First-principles data

We ran r2SCAN meta-GGA on the 99Ru Mössbauer spectrum of Sc3MoRu4 (P4/mmm) and found that its mean isomer shift against Ru metal is -0.06 mm/s.
When 99Ru Mössbauer spectroscopy of ZnRu5Y6 (Immm) is calculated with r2SCAN meta-GGA, the mean isomer shift against Ru metal is -0.16 mm/s.
We ran r2SCAN meta-GGA on 99Ru Mössbauer spectroscopy of AlRu4Mn3 (Pmmm) and found that its mean isomer shift against Ru metal is -0.18 mm/s.
We ran r2SCAN meta-GGA on 99Ru Mössbauer spectroscopy of Ru4VZr3 (P4/mmm) and found that its mean isomer shift against Ru metal is -0.03 mm/s.
When the 99Ru Mössbauer spectrum of Ru6Cu3Sb8 (P-3m1) is calculated with r2SCAN meta-GGA, the mean isomer shift against Ru metal is -0.54 mm/s.
We ran r2SCAN meta-GGA on the 99Ru Mössbauer spectrum of Zr2Ru3In (P4/mmm) and found that its mean isomer shift against Ru metal is -0.30 mm/s.
When the 99Ru Mössbauer spectrum of BaRu3O9 (P21/m) is calculated with r2SCAN meta-GGA, the mean isomer shift against Ru metal is 0.10 mm/s.
We ran r2SCAN meta-GGA on 99Ru Mössbauer spectroscopy of IrRu4Y2B4 (Fmmm) and found that its mean isomer shift against Ru metal is -0.13 mm/s.
When 99Ru Mössbauer spectroscopy of Ru3VSi (Cmcm) is calculated with r2SCAN meta-GGA, the mean isomer shift against Ru metal is -0.25 mm/s.
When 99Ru Mössbauer spectroscopy of Ru4Ti3Sc (Pmmm) is calculated with r2SCAN meta-GGA, the mean isomer shift against Ru metal is 0.00 mm/s.
We ran r2SCAN meta-GGA on 99Ru Mössbauer spectroscopy of PdRu6Ta5 (Immm) and found that its mean isomer shift against Ru metal is -0.07 mm/s.
When the 99Ru Mössbauer spectrum of Ho3Ru4Si12 (Cmce) is calculated with r2SCAN meta-GGA, the mean isomer shift against Ru metal is -0.27 mm/s.
When 99Ru Mössbauer spectroscopy of ordered RuGa0.75Al0.25 (Pmmm) is calculated with r2SCAN meta-GGA, the mean isomer shift against Ru metal is -0.53 mm/s.
When 99Ru Mössbauer spectroscopy of ZnRu3Hf4 (Pmmm) is calculated with r2SCAN meta-GGA, the mean isomer shift against Ru metal is -0.02 mm/s.
When the 99Ru Mössbauer spectrum of V2WRu5 (Pbam) is calculated with r2SCAN meta-GGA, the mean isomer shift against Ru metal is -0.01 mm/s.
When 99Ru Mössbauer spectroscopy of Ru2Mn (C2/m) is calculated with r2SCAN meta-GGA, the mean isomer shift against Ru metal is 0.03 mm/s.
We ran r2SCAN meta-GGA on 99Ru Mössbauer spectroscopy of RuNiBa2O6 (R-3m) and found that its mean isomer shift against Ru metal is 0.22 mm/s.
We ran r2SCAN meta-GGA on the 99Ru Mössbauer spectrum of AlRu2O6 (P321) and found that its mean isomer shift against Ru metal is -0.14 mm/s.
When 99Ru Mössbauer spectroscopy of RhRu3Hf4 (I4/mmm) is calculated with r2SCAN meta-GGA, the mean isomer shift against Ru metal is -0.09 mm/s.
When the 99Ru Mössbauer spectrum of Ni2Ru4Pt3 (C2/m) is calculated with r2SCAN meta-GGA, the mean isomer shift against Ru metal is -0.08 mm/s.
When 99Ru Mössbauer spectroscopy of Ru4HfY3 (R-3m) is calculated with r2SCAN meta-GGA, the mean isomer shift against Ru metal is -0.17 mm/s.
We ran r2SCAN meta-GGA on the 99Ru Mössbauer spectrum of Ba4Ru3TaO12 (R-3m) and found that its mean isomer shift against Ru metal is -0.36 mm/s.
When the 99Ru Mössbauer spectrum of La3Ru2In2 (Pnma) is calculated with r2SCAN meta-GGA, the mean isomer shift against Ru metal is -0.39 mm/s.
When 99Ru Mössbauer spectroscopy of ZnRu4Zr3 (R-3m) is calculated with r2SCAN meta-GGA, the mean isomer shift against Ru metal is -0.21 mm/s.